{"compound": "ionizing electron–MgCl(SH) collision in the gas phase that yields the MgCl cation, a neutral SH fragment and 2 free electrons", "method": "B2GP-PLYP-D3(BJ)//ωB97X-D3(BJ)", "remark": "not checked against measurements", "thermochemical onset at 0 K [eV]": 11.21}
{"compound": "the gas-phase dissociative electron attachment e⁻ + TaHCl3 → TaCl3⁻ + H", "method": "B2GP-PLYP-D3(BJ)//ωB97X-D3(BJ)", "remark": "not checked against measurements; a ground state's spin is unsure", "thermochemical onset at 0 K [eV]": 1.54}
{"compound": "the gas-phase ion-pair formation e⁻ + TiCl(NH2)3 → TiCl(NH2)2⁺ + NH2⁻ + e⁻", "method": "r2SCAN-D4//ωB97X-D3(BJ)", "remark": "not checked against measurements", "thermochemical onset at 0 K [eV]": 10.08}
{"compound": "dissociative electron capture by gaseous InF3(C2H4) to give InF2(C2H4) + F⁻", "method": "ωB97M-V//ωB97X-D3(BJ)", "remark": "not checked against measurements", "thermochemical onset at 0 K [eV]": 1.35}
{"compound": "the gas-phase dissociative ionization e⁻ + RuO2H2 → RuO2H + H⁺ + 2 e⁻", "method": "PBE0-D3(BJ)//ωB97X-D3(BJ)", "remark": "not checked against measurements", "thermochemical onset at 0 K [eV]": 16.53}
{"compound": "dissociative electron capture by gaseous GaF2I to give GaF2 + I⁻", "method": "CCSD(T)//ωB97X-D3(BJ)", "remark": "not checked against measurements", "thermochemical onset at 0 K [eV]": 0.01}
{"compound": "gas-phase dissociative electron attachment e⁻ + SbCl2(OMe) → SbCl2⁻ + OCH3", "method": "B2GP-PLYP-D3(BJ)//ωB97X-D3(BJ)", "remark": "not checked against measurements; a ground state's spin is unsure", "thermochemical onset at 0 K [eV]": 1.33}
{"compound": "dissociative (e,2e) reaction of gas-phase B(GeH3)Cl2 leading to neutral B(GeH3)Cl and the Cl⁺ ion", "method": "PBE0-D3(BJ)//ωB97X-D3(BJ)", "remark": "not checked against measurements", "thermochemical onset at 0 K [eV]": 18.01}